Simulation summary

Task: estimate the r²SCAN + SOC result for BaMg2Ge2 in I4/mmm (remark: The undoped crystal's own electrons and holes change the coefficient by 10 μV/K or more up to 10²⁰ per cm³ at 300 K, up to 10²¹ at 600 K and up to 10²¹ at 900 K, and the second set's often at heavier doping and lower temperature too. Those values, of which some even have their sign reversed, hang on the overlap, and on giving electrons and holes the same relaxation time. r2SCAN can close a real gap. HSE06 gives these bands no gap).
Answer: Seebeck coefficient S (undoped, DOS scattering, 300 K) 15 μV K⁻¹, Seebeck coefficient S (undoped, DOS scattering, 600 K) 21 μV K⁻¹ and Seebeck coefficient S (undoped, DOS scattering, 900 K) 20 μV K⁻¹

Task: estimate the r²SCAN + SOC result for 2H-MoSeS in P63mc (remark: The undoped crystal's own electrons and holes change the coefficient by 10 μV/K or more up to 10¹⁸ per cm³ at 900 K, and the second set's often at heavier doping and lower temperature too. Those values hang on the gap, and on giving electrons and holes the same relaxation time. r2SCAN usually makes a gap too narrow. HSE06 gives these bands a gap of 1.35 eV).
Answer: Seebeck coefficient S (undoped, DOS scattering, 600 K) 538 μV K⁻¹ and Seebeck coefficient S (undoped, DOS scattering, 900 K) 410 μV K⁻¹

Q: What does HSE06 + SOC give for SrCaMgAsP in #36?
A: The Seebeck coefficient S (undoped, DOS scattering, 900 K) is -739 μV K⁻¹.

Task: estimate the r²SCAN + SOC result for palladium phosphide sulfide in #60 (remark: The undoped crystal's own electrons and holes change the coefficient by 10 μV/K or more up to 10¹⁹ per cm³ at 900 K, and the second set's often at heavier doping and lower temperature too. Those values, of which some even have their sign reversed, hang on the gap, and on giving electrons and holes the same relaxation time. r2SCAN usually makes a gap too narrow. HSE06 gives these bands a gap of 1.80 eV).
Answer: Seebeck coefficient S (undoped, DOS scattering, 600 K) -734 μV K⁻¹ and Seebeck coefficient S (undoped, DOS scattering, 900 K) -479 μV K⁻¹